Computed values

Compound	Space group	Method	Result
Al2SrGe2O8	P-3	r2SCAN	rms vibrational amplitude of strontium along a single axis at T = 0 K 0.043 Å; rms vibrational amplitude of aluminum along a single axis at T = 0 K 0.044 Å; rms vibrational amplitude of germanium along a single axis at T = 0 K 0.037 Å; rms vibrational amplitude of oxygen along a single axis at T = 0 K 0.061 Å
barium dodecahydro-closo-dodecaborate	P31c	r2SCAN	rms vibrational amplitude of barium along a single axis at T = 0 K 0.043 Å; rms vibrational amplitude of boron along a single axis at T = 0 K 0.064 Å; rms vibrational amplitude of hydrogen along a single axis at T = 0 K 0.136 Å
K2CrCl5·H2O	Pnma	r2SCAN+U	rms vibrational amplitude of potassium along a single axis at T = 0 K 0.073 Å; rms vibrational amplitude of chromium along a single axis at T = 0 K 0.047 Å; rms vibrational amplitude of oxygen along a single axis at T = 0 K 0.073 Å; rms vibrational amplitude of hydrogen along a single axis at T = 0 K 0.149 Å; rms vibrational amplitude of chlorine along a single axis at T = 0 K 0.066 Å
Zn3K2O4	C2/c	r2SCAN	rms vibrational amplitude of potassium along a single axis at T = 0 K 0.060 Å; rms vibrational amplitude of zinc along a single axis at T = 0 K 0.043 Å; rms vibrational amplitude of oxygen along a single axis at T = 0 K 0.060 Å
Zn11Ca	I41/amd	r2SCAN	rms vibrational amplitude of calcium along a single axis at T = 0 K 0.053 Å; rms vibrational amplitude of zinc along a single axis at T = 0 K 0.047 Å
lithium carbodiimide	I4/mmm	r2SCAN	rms vibrational amplitude of lithium along a single axis at T = 0 K 0.084 Å; rms vibrational amplitude of carbon along a single axis at T = 0 K 0.060 Å; rms vibrational amplitude of nitrogen along a single axis at T = 0 K 0.066 Å
kusachiite (copper bismuthate)	-	r2SCAN	rms vibrational amplitude of bismuth along a single axis at T = 0 K 0.032 Å; rms vibrational amplitude of copper along a single axis at T = 0 K 0.040 Å; rms vibrational amplitude of oxygen along a single axis at T = 0 K 0.058 Å
Ba2Co(OH)6	P21/c	r2SCAN+U	rms vibrational amplitude of barium along a single axis at T = 0 K 0.040 Å; rms vibrational amplitude of cobalt along a single axis at T = 0 K 0.046 Å; rms vibrational amplitude of oxygen along a single axis at T = 0 K 0.069 Å; rms vibrational amplitude of hydrogen along a single axis at T = 0 K 0.142 Å